Simulation summary

Compound; Space group; Functional; Remark; Energy relative to the Pmn21 order [meV/atom]
Li3TaO4; P-421m; DFT-r2SCAN; doubtful: it includes the strain energy of another functional's geometry; 60.45
Cu2ZnSnS4; Pm; DFT-r2SCAN; -; 42.77